diffusion of the Ni self-interstitial along the (011) twin boundary in MnP-type NiSi / DFT-r2SCAN (remark: not checked against measurements) / segregation energy from the same defect in bulk NiSi (negative if bound) -0.21 eV